[r2SCAN meta-GGA] NbRhB (P-62m): shear elastic modulus = 131 GPa, Young's modulus E = 341 GPa